## GaAl4P2As3 in I-4m2, no. 119, (100) slab, thickness t = 4.0 Å
HISS results
ionization potential: 6.41 eV

## Rb2NiS2 in Immm, (010) surface, 10.7 Å film
r²SCAN results
ionization potential: 3.54 eV

## KGeF2Cl in P2_1/m, no. 11, (010) slab, thickness t = 11.7 Å
vdW-DF2 results
ionization potential: 6.58 eV

## Cd3ZnS2Te2 in P3m1, no. 156, (11-20) slab, thickness t = 4.3 Å
N12-SX results
ionization potential: 6.21 eV